Computed values

DFT-r2SCAN run on TaIrZn2 (I-4m2) finished: atomic volume = 14.8 Å³/atom
MACE-MPA-0 (machine-learned potential) run on Hf3NiGe2 (Pnma) finished: atomic volume = 17.7 Å³/atom
DFT-r2SCAN run on Fe7Co (I4/mmm) finished: atomic volume = 11.6 Å³/atom
DFT-r2SCAN run on Sc4Rh8Zn2InGe (C2/m) finished: atomic volume = 15.2 Å³/atom